[r²SCAN] BaCeN2 (barium cerium nitride) in P63/mmc, neutral Cu interstitial (Cu_i), 32 atoms per supercell: calculated largest Eg near the Fermi energy = 1.071 eV, calculated E_gap (HOMO-LUMO) = 0.000 eV